* LiAlB$_{14}$ (Imma): DFT-r2SCAN Li RMS displacement per axis at 0 K 0.122 Å, Al RMS displacement per axis at 0 K 0.051 Å, B RMS displacement per axis at 0 K 0.050 Å
* YCuSnSe$_{3}$ (P2$_{1}$/m): DFT-r2SCAN Y RMS displacement per axis at 0 K 0.043 Å, Cu RMS displacement per axis at 0 K 0.057 Å, Sn RMS displacement per axis at 0 K 0.048 Å, Se RMS displacement per axis at 0 K 0.045 Å
* ordered Cd$_{0.25}$Zn$_{0.75}$Te (P-43m): r2SCAN+rVV10 Cd RMS displacement per axis at 0 K 0.046 Å, Zn RMS displacement per axis at 0 K 0.051 Å, Te RMS displacement per axis at 0 K 0.040 Å
* Y$_{2}$MoO$_{5}$ (Pnma): r2SCAN+U Y RMS displacement per axis at 0 K 0.033 Å, Mo RMS displacement per axis at 0 K 0.029 Å, O RMS displacement per axis at 0 K 0.053 Å
* Cu2CdSnTe3Se (Cm): r2SCAN+rVV10 Cu RMS displacement per axis at 0 K 0.054 Å, Cd RMS displacement per axis at 0 K 0.047 Å, Sn RMS displacement per axis at 0 K 0.040 Å, Te RMS displacement per axis at 0 K 0.041 Å, Se RMS displacement per axis at 0 K 0.045 Å
* FeCoAl$_{12}$ (Amm2): DFT-r2SCAN Fe RMS displacement per axis at 0 K 0.039 Å, Co RMS displacement per axis at 0 K 0.040 Å, Al RMS displacement per axis at 0 K 0.055 Å
* LiCo2O4 (P2/m): r2SCAN+U Li RMS displacement per axis at 0 K 0.099 Å, Co RMS displacement per axis at 0 K 0.033 Å, O RMS displacement per axis at 0 K 0.050 Å
* MnPdO$_{4}$ (C2/m): r2SCAN+U+rVV10 Mn RMS displacement per axis at 0 K 0.036 Å, Pd RMS displacement per axis at 0 K 0.031 Å, O RMS displacement per axis at 0 K 0.051 Å
* CdSc$_{2}$S$_{4}$ thiospinel: DFT-r2SCAN Cd RMS displacement per axis at 0 K 0.043 Å, Sc RMS displacement per axis at 0 K 0.048 Å, S RMS displacement per axis at 0 K 0.051 Å
* orthorhombic BaSi2 (Pnma): DFT-r2SCAN Ba RMS displacement per axis at 0 K 0.042 Å, Si RMS displacement per axis at 0 K 0.059 Å
* Ca$_{5}$MgTe$_{6}$ (C2/m): r2SCAN+rVV10 Ca RMS displacement per axis at 0 K 0.055 Å, Mg RMS displacement per axis at 0 K 0.072 Å, Te RMS displacement per axis at 0 K 0.040 Å
* K2ReI6 (P21/c): r2SCAN+rVV10 K RMS displacement per axis at 0 K 0.075 Å, Re RMS displacement per axis at 0 K 0.038 Å, I RMS displacement per axis at 0 K 0.049 Å